Simulation summary

r2SCAN predicts that Ni diffusing by the vacancy mechanism in AlCTa2 in P63/mmc (replacing aluminum, with an aluminum-site vacancy as its partner) has a magnetic moment of Ni (at the transition state) of 0 μB, a relaxation volume (at the transition state) of -0.3 Å³, a shortest Ni-Al distance (at the transition state) of 2.66 Å and a shortest Ni-Ta distance (at the transition state) of 2.75 Å.